DFT results

Calculations on the 13 O atoms (those within 4 Å of the defect) at an O vacancy (charge +2; the missing O was bonded to 2 Ga and 2 Zn; nearest metals Ga at 2.1 Å, Zn at 2.2 Å, Zn at 2.3 Å, Ga at 2.3 Å and In at 3.4 Å) in amorphous InGaZnO₄ cooled from the melt at 3 K/ps with r²SCAN (remark: not checked against measurements; a learned potential made the glass; without the cell's charged background, about 0.2 eV higher per unit of positive charge) yield a mean initial-state O 1s core-level shift (CLS) in binding energy vs. the same atoms without the defect of 0.42 eV.